DFT results

At the r2SCAN+SOC level, rhombohedral sodium scandium molybdenum oxide Na$_{9}$ScMo$_{6}$O$_{24}$ (R$\bar{3}$) shows a VB spin splitting of 0.00 meV, a valence-band spin-splitting constant of 0.00 eV Å, a SOC-induced conduction-band spin splitting of 0.00 meV and a conduction-band spin-splitting coefficient α of 0.00 eV Å. At the r2SCAN+SOC level, Ge2Br3F (C2/m) shows a VB spin splitting of 0.00 meV, a valence-band spin-splitting constant of 0.00 eV Å, a SOC-induced conduction-band spin splitting of 0.00 meV and a conduction-band spin-splitting coefficient α of 0.00 eV Å.